Simulation summary

With HSE06, we obtain for Zr4PtCu in Cmmm a DOS within ~0.2 eV of EF of 0.576 states/eV per atom. With PET-MAD-S 1.6 (machine-learned potential), we obtain for Mg2Cd3SeTe4 in R3m (biaxially strained by +1.6% in the (10-10) plane) a frequency of the lowest Γ-point optical mode (negative values denote imaginary frequencies) of 22.30 cm⁻¹. Calculations on Rb2NaLi3H6 in C2 with r2SCAN+D3(BJ) yield a mean high-frequency relative permittivity of 3.059 and a static refractive index n(0) averaged over directions of 1.749. With PBEsol, we obtain for PbMg2SeTe2 in Cm a frequency of the lowest Γ-point optical mode (negative values denote imaginary frequencies) of 27.60 cm⁻¹, a mean high-frequency relative permittivity of 6.827 and a static refractive index n(0) averaged over directions of 2.613. With r2SCAN, we obtain for NiWF6 in R-3 (remark: without LO-TO splitting) a highest Γ-point phonon frequency of 606 cm⁻¹. With r2SCAN, we obtain for ordered BaS0.75Se0.25 in Pm-3m an atomic volume of 34.1 Å3/atom. Calculations on Sc3CoAl4 in Im-3m with LDA yield a DOS within ~0.4 eV of EF of 0.930 states/eV per atom, a degree of spin polarisation around EF of -19.95 % and a largest atomic spin magnetic moment of 0.583 μB. Calculations on Al3Ru2 in P-3m1 (cell parameters taken from Al3Ni2) with TM yield a DOS within ~0.2 eV of EF of 0.261 states/eV per atom. Calculations on Heusler Co2MnGa (uniaxial ε_[111] = +4.5%, ε⊥ = 0) with LAK yield a DOS within ~0.2 eV of EF of 0.964 states/eV per atom, an average Fermi velocity of 2.797 10⁵ m/s, a degree of spin polarisation around EF of -56.38 % and a largest atomic spin magnetic moment of 3.263 μB. As measured, unstrained Co2MnGa (L21, Fm-3m) has an ordered moment of 3 μB (for Mn). With PBEsol, we obtain for Mn4Fe in I4/m (pressurized to 6 GPa) an a of 6.132 Å, a lattice constant c of 2.757 Å, a ρ of 8.828 g/cm3, an average nearest-neighbor distance of 2.370 Å and an average nearest-neighbor distance at the 12-coordinate Mn site of 2.500 Å. With r2SCANh, we obtain for InGeSbSe4 in R3m (+4.5% [11-20]/[0001] shear strain) a calculated bandgap energy of 0.31 eV. With PBEsol on HSE06 bands+SOC, we obtain for ScAuO2 in R-3m a 300 K electron mobility averaged over x, y and z of 117.0 cm²/Vs, a μe in the basal plane at 300 K of 145.5 cm²/Vs, a μe,∥c (300 K) of 59.98 cm²/Vs, a hole mobility at 300 K averaged over x, y and z of 87.38 cm²/Vs, a 300 K ab-plane hole mobility μh of 113.3 cm²/Vs and a hole mobility μh along [001] at 300 K of 35.62 cm²/Vs.